Computed values

crystal & space group & functional & mean Bader basin volume (Mg) [Å³] & mean Bader basin volume (Pt) [Å³] & mean Bader basin volume (Zn) [Å³] \\
\hline
Mg2Pt3Zn & P-3m1 & r2SCAN meta-GGA & 4.9 & 23.0 & 10.8 \\